Within r2SCAN+U, CuMg3O4 (space group Cmmm) is found to have a largest local moment of 0.71 μB, a magnetic polarization J of 0.00 T and a lowest energy among non-FM spin configurations, referenced to FM of -2 meV per magnetic atom.
Hg3O2(BF4)I2 (space group P21/c) was studied in r2SCAN+rVV10, where its modulus of elasticity in shear equals 6 GPa and its modulus of elasticity in tension equals 17 GPa.
Within r2SCAN+rVV10, Sc3TiMnP5 (space group P-6m2, No. 187) is found to have a largest local moment of 3.40 μB and a magnitude of the spin polarization at the Fermi level of 4 %.
SrYPd2Bi3 (space group Pm) was studied in DFT (r2SCAN), where its mean atomic volume equals 27 Å^3/atom.
The (210) surface of CoSi (space group P21/c) (no spin) was studied in DFT (r2SCAN), where its surface energy per unit area equals 2.2 J m⁻².
Within r2SCAN+U, MgV3Si2O8 (space group R-3m) is found to have a bulk modulus B of 199 GPa.
Within r2SCAN+rVV10, the As4Te4 (011) surface (space group P2_1/c, No. 14) is found to have a surface energy per unit area of 0.2 J m⁻².
Within DFT (r2SCAN), the Cu3Pt2AlIr6S16 (001) surface (space group I-42m, No. 121) (remark: may be polar) is found to have a surface energy per unit area of 0.9 J m⁻².